PBEsol gives Sc<sub>2</sub>PdSi<sub>2</sub> in C2/m, no. 12 an enthalpy of formation of -0.99 eV/atom.

rSCAN gives SnZrO<sub>3</sub> in P4mm, no. 99 (+1% strain applied along the [110] axis) a reciprocal of the direction-averaged inverse hole effective mass of 0.551 m_e.